Simulation summary

monoclinic Co2 Fe2 Ni3 Pd3 in #6, 1/1 SL by DFT-PBEsol -> mean distance from Ni to its 12 nearest neighbours 2.579 Å, mean distance from Pd to its 12 nearest neighbours 2.590 Å
orthorhombic Ga2 Ni1 Ru1 Sc2 in #51, 2/2 SL by DFT (r2SCAN) -> mean distance from Ni to its 12 nearest neighbours 2.756 Å
orthorhombic Co2 Fe1 Ni2 Pt1 in #38, 1/1 SL by DFT-PBEsol -> mean distance from Ni to its 12 nearest neighbours 2.531 Å